Simulation summary

NiCuAl2 (P4/mmm)
functional: DFT-PBE
density of states within about 0.4 eV of the Fermi energy: 0.240 states/eV per atom

ordered Hf0.5Ti0.5N (P4/mmm)
functional: DFT (LDA)
density of states within about 0.4 eV of the Fermi energy: 0.400 states/eV per atom

SnGeSi4 (Cm)
functional: DFT (LDA)
density of states within about 0.4 eV of the Fermi energy: 0.050 states/eV per atom

HfVSi2Ge2 (F222)
functional: LAK
density of states within about 0.4 eV of the Fermi energy: 0.314 states/eV per atom